1. Mo2WO9 (P-3m1): GGA-PBEsol (remark: doubtful: the cell and its end members may not have kept one structure) mixing energy relative to WO$_3$ and MoO$_3$ in the Pm$\bar{3}$m structure 1.706 meV per atom
2. MoW2O9 (P-3m1): RPBE (remark: doubtful: the cell and its end members may not have kept one structure) mixing energy relative to WO$_3$ and MoO$_3$ in the Pm$\bar{3}$m structure 0.446 meV per atom